According to r²SCAN, Ru3Pt3Ga (P3m1) has a ρ of 15.84 g cm⁻³, a signed distance to the hull of all other phases (positive above) of 52 meV/atom, an E_coh per atom of 5.76 eV atom⁻¹ and a density of states at the Fermi energy of 0.62 per eV per atom. At the r2SCAN+U level, Ac2FeAlO6 (R-3) shows a largest local moment of 4.00 μB, a magnetisation μ0M of 0.00 T and an E(lowest non-FM order) − E(FM) of -15 meV per magnetic atom. At the r2SCAN+rVV10 level, TaC2O6 (Pbam) shows a formation energy per atom of -1.91 eV atom⁻¹. According to r²SCAN, MnAl2VS5 (P2/m) has a mean atomic volume of 19.8 A^3/atom. At the r²SCAN level, Ni3Mo5N8 (P6_3/mmc) shows a largest local moment of 1.22 μB, a magnetisation μ0M of 0.00 T, an abs(P(EF)) of 0.00 % and an E(lowest non-FM order) − E(FM) of -7 meV per magnetic atom. At the r²SCAN level, Mn5NiSi6 (P2_1) shows a ρ of 5.99 g cm⁻³, a signed distance to the hull of all other phases (positive above) of 22 meV/atom, an E_coh per atom of 4.40 eV atom⁻¹ and a density of states at the Fermi energy of 0.30 per eV per atom. According to r2SCAN+rVV10, Nb2SiO7 (P21) (no spin) has a formation energy per atom of -2.94 eV atom⁻¹. At the HSE level, KZr3F13 (R-3m) shows a theoretical energy band gap of 7.78 eV. At the r²SCAN level, ScW2N5 (Cm) shows a formation energy per atom of -0.91 eV atom⁻¹. According to r²SCAN, Mg4Co5Ru3 (P-6m2) has a formation energy per atom of 0.07 eV atom⁻¹. According to r²SCAN, a (001)-oriented surface of BaBe2N2 (I4/mcm) (remark: may be polar) has a specific surface energy of 1.69 J m⁻². At the r²SCAN level, WRe3C2 (P3m1) shows a B0 of 400 GPa.